First-principles data

As1 P1 Se2 Y4 in P2/m, neutral V_Y (next to 1 As, 2 P and 3 Se), 32-atom cell, from the pure elements by r²SCAN+SOC (remark: doubtful: it includes the strain energy of another functional's geometry) -> E_f 2.81 eV
Cd2 H2 O3, neutral V_O (6-fold site) in a sheet, 28-atom cell, from the pure elements by PBEsol -> E_f 3.00 eV